## grain boundary diffusion of Al along the Σ5 (310)[001] symmetric tilt grain boundary in fcc Cu
RPBE results
remark: the same calculation in r2SCAN missed its lab check; may depend on the cell's width
migration barrier of the Al interstitial or interstitialcy (along [1-30]): 0.67 eV